Computed values

InGaAlP2As (space group Cm, no. 8) | DFT-LDA | harmonic average of the effective mass of holes over crystal directions: 0.171 m_0